DFT results

## Nb3VS6 [P6322], Mn substituting for V, 1 in 4
DFT (PBEsol) results
density of states within about 0.4 eV of the Fermi level: 0.233 states/eV per atom
spin polarisation near the Fermi level: 61.83 %
net spin moment of the cell: 10.26 μB
largest spin moment on one atom: 3.681 μB

## monoclinic Au7Pd3 [C2/m], neutral Au antisite on the Pd site (next to 10 Au and 2 Pd), calculated in a cell of 30 atoms
DFT (r2SCAN) results
density of states within about 0.4 eV of the Fermi level: 0.336 states/eV per atom

## HfZrCN [P3m1], neutral Zr vacancy (next to 3 C and 3 N), 32-atom cell
OFR2 results
density of states within about 0.4 eV of the Fermi level: 0.311 states/eV per atom

## trigonal Hf6PtSe2 [P31m], substitutional I impurity at the Se site, 1 in every 12 substituted
GAM results
density of states within about 0.4 eV of the Fermi level: 0.638 states/eV per atom